formula  symmetry  case  method  remark  result
MoIr2  Cmcm  -  SCAN  -  DOS near EF (about ±0.2 eV) 0.575 states/eV per atom
Sc3Pd2Zn  P4/mmm, tetragonal  -  HSE06  doubtful: the average over energy may be far from the value at the Fermi level itself, and can even change the other way  DOS near EF (about ±0.2 eV) 0.527 states/eV per atom
In2Al2NSb3  R3m  -  PBEsol  -  DOS near EF (about ±0.2 eV) 0.212 states/eV per atom
VMoP2  P-3m1, trigonal  -  optB88-vdW  -  DOS near EF (about ±0.2 eV) 0.490 states/eV per atom; mean magnitude of the group velocity on the Fermi surface 3.575 10⁵ m/s
FeCu2Ga4  I4/mmm  on the lattice of FeCu2Al4  r²SCAN  doubtful: the cells may be in different spin or electronic states, so their differences needn't come from the stated change  DOS near EF (about ±0.2 eV) 0.275 states/eV per atom
Ru2CdAl3  Cmmm, orthorhombic  -  r²SCAN  -  DOS near EF (about ±0.2 eV) 0.314 states/eV per atom; direction-averaged ωp 4.448 eV; (ρλ)_avg over directions 15.58 10⁻¹⁶ Ω m²
V6In2N  Fm-3m, cubic  -  HISS  -  DOS near EF (about ±0.2 eV) 0.619 states/eV per atom
tungsten  Pm-3n, cubic  uniaxial strain ∥ [110]: -0.5%  HSE06  -  DOS near EF (about ±0.2 eV) 0.262 states/eV per atom; strain energy 0.414 meV per atom; uniaxial normal stress (compression negative) -1.669 GPa